Computed values

formula & space group & theory & spin moment of Ir [μB] \\
\hline
ZrIr & Pm-3m, no. 221 & BLYP & 0.00 \\